reaction Ir(C2H4)2(acac)* → Ir(C2H4)(acac)* + C2H4* on Ir(211) precovered with 5.5 H per nm², 1.82 nm² cell, acac: acetylacetonate | rev-vdW-DF2 (remark: this method missed its lab check on clean surfaces' barriers; DFT didn't follow the whole path) | reaction barrier measured from the adsorbed reactant: 0.15 eV | ETS − E(gas-phase reactant): -1.86 eV
the reaction NiCp(NO)* → Ni(NO)* + (Cp)* on Al/Ni-terminated NiAl(110) precovered with 12.8 Al per nm², 0.94 nm² cell | RPBE//rev-vdW-DF2 (remark: the surface itself rearranges; the top lies below the separated reactants or products) | reaction barrier measured from the adsorbed reactant: -0.03 eV | ETS − E(gas-phase reactant): -1.80 eV
H-elimination step cyclo[C(CH3)CH2CH2CH2CH]* → cyclo[C(CH3)CH2CH2CHCH]* + H* on a HfN(100) slab with Hf/N termination | optB88-vdW//rev-vdW-DF2 (remark: the same calculation in rev-vdW-DF2 missed its lab check) | reaction barrier measured from the adsorbed reactant: 0.82 eV | ETS − E(gas-phase reactant): -0.42 eV
the reaction RhCp(CO)* → Rh(CO)* + (Cp)* on Rh(100) | RPBE//rev-vdW-DF2 (remark: a ligand is bound by another atom than usual; an adsorbate's ring lies on the surface, and has nearly left its metal) | reaction barrier measured from the adsorbed reactant: 0.45 eV
reaction Ru(dmpd)2* → Ru(dmpd)* + dmpd* on Ru(0001) precovered with 3.8 NH per nm², 1.59 nm² cell, dmpd: 2,4-dimethylpentadienyl | rev-vdW-DF2 (remark: this method missed its lab check on clean surfaces' barriers; the path may rise further; only an estimate, as no saddle converged) | reaction barrier measured from the adsorbed reactant: 0.39 eV
decomposition of chemisorbed or physisorbed CCHNH2 to surface-bound CCHNH and H on Co/Si-terminated CoSi2(110) | optB88-vdW//rev-vdW-DF2 (remark: the same calculation in rev-vdW-DF2 missed its lab check) | reaction barrier measured from the adsorbed reactant: 1.12 eV
reaction Mo((CH3)3CN)2Cl2* → Mo(CH3C(CH2)(CH3)N)((CH3)3CN)Cl2* + H* on Mo(110) precovered with 9.1 NH per nm², 1.75 nm² cell | rev-vdW-DF2 (remark: this method missed its lab check on clean surfaces' barriers; the layer rearranges into a higher form than its reference, and a lower one may exist; the layer has a lower arrangement that the search missed) | reaction barrier measured from the adsorbed reactant: 0.98 eV
the reaction CCHCHCO* → CCHCHC* + O* on Pt(111) | optB88-vdW//rev-vdW-DF2 (remark: the same calculation in rev-vdW-DF2 missed its lab check) | reaction barrier measured from the adsorbed reactant: 2.54 eV
the reaction HCHO* → HCO* + H* on Al/Ru-terminated RuAl(110) | rev-vdW-DF2 (remark: this method missed its lab check) | reaction barrier measured from the adsorbed reactant: 0.03 eV | ETS − E(gas-phase reactant): -1.70 eV
MoBr2* dissociation to MoBr* and Br* on Mo/Si-terminated t-MoSi2(110) | r2SCAN+rVV10//rev-vdW-DF2 (remark: the same calculation in rev-vdW-DF2 missed its lab check) | reaction barrier measured from the adsorbed reactant: 1.15 eV
the reaction SiH3Cl* → SiH2Cl* + H* on Ni/Si-terminated NiSi(111) precovered with 7.8 Ni per nm², 1.16 nm² cell | optB88-vdW//rev-vdW-DF2 (remark: the same calculation in rev-vdW-DF2 missed its lab check on clean surfaces' barriers; an adsorbed state may be short-lived; it may split as it lands; the saddle is mainly another motion than the bond's breaking) | reaction barrier measured from the adsorbed reactant: 0.00 eV